Calculated properties

With PBEsol on rescaled r²SCAN geometries, we obtain for cleavage through a sheet of interstitial H in the (110) plane of InP in F-43m (4.05 H per nm² or 1 per primitive cell of the plane, neutral cell, cut between atomic planes 2.09 Å apart, with In and P outermost on both sides) (remark: not checked against measurements; may be of another magnetic state) a change in work of separation per H solute atom vs. the undoped crystal, without surface relaxation of -0.85 eV, a σ_max of the rigid traction–separation curve (estimated at the r²SCAN peak position) of 11.6 GPa and a relative change in peak traction compared with the pure crystal, estimated at the r2SCAN peak opening of -18.8 %.
With r²SCAN on rescaled PBEsol geometries, we obtain for cleavage through a sheet of interstitial H in the (0001) plane of Co in P63/mmc (19.12 H per nm² or 1 per primitive cell of the plane, neutral cell, cut between atomic planes 1.98 Å apart) (remark: not checked against measurements) a change in work of separation per H solute atom vs. the undoped crystal, without surface relaxation of -0.50 eV, a rigid-block cohesive strength estimated at the separation of maximum traction in PBEsol of 26.0 GPa and an estimated change in peak cohesive stress (σ_max − σ_max,pure)/σ_max,pure at the PBEsol peak-traction opening of -25.4 %.